First-principles data

HgSnSe<sub>2</sub> in P4/mmm by r2SCAN -> near-Fermi-level density of states (DOS, window half-width ≈ 0.2 eV) 0.229 states/eV per atom, Fermi velocity averaged over the Fermi surface 8.596 10⁵ m/s
PbAlFe<sub>14</sub> in Cmmm, keeping the Fe<sub>14</sub>AlGe lattice by r2SCAN -> near-Fermi-level density of states (DOS, window half-width ≈ 0.4 eV) 0.604 states/eV per atom, spin polarization ratio near the Fermi energy -39.78 %, highest spin moment of any atom 2.836 μ_B
Sc<sub>4</sub>Ca<sub>2</sub>SrO<sub>9</sub> in R32 by MACE-MPA-0+D3(BJ) (machine-learned potential) -> bulk modulus B<sub>0</sub> 131 GPa
MoNb<sub>4</sub>Ti in F-43m, keeping the TiV<sub>4</sub>Mo lattice by PET-OMat-S (machine-learned potential) -> bulk modulus B<sub>0</sub> 403 GPa
CoFe<sub>2</sub>Ge in F-43m, +1% axial strain in the [001] direction by r2SCAN -> average volume per atom 11.6 Å3/atom
AlIn<sub>4</sub>AgSe<sub>8</sub> in P-42m by HSE06 (remark: doubtful: it includes the strain energy of another functional's geometry) -> ΔE<sub>f</sub> -0.68 eV/atom
Fe3CoMnNi in P4mm, -0.8% biaxial strain in the (001) plane by PBEsol+DMFT -> largest long-lived d-shell local moment in the paramagnetic state 2.333 μ_B, largest instantaneous d-electron local moment 2.630 μ_B
KInCl3 in R3 by HSE06 -> computed band gap 3.30 eV
W<sub>3</sub>TiS<sub>4</sub>Se<sub>4</sub> in P3m1 by HSE06+D3(BJ) (remark: doubtful) -> computed E<sub>g</sub>^dir 1.337 eV
Bi<sub>3</sub>SbSeTe<sub>5</sub> in R3m, at a pressure of 0.5 GPa by LDA -> average volume per atom 31.1 Å3/atom
SnSi4O9 in C2 by r2SCAN (remark: doubtful) -> average electron effective mass 1.44 mₑ
WN<sub>2</sub> in R-3m by HSE06 -> computed band gap 0.00 eV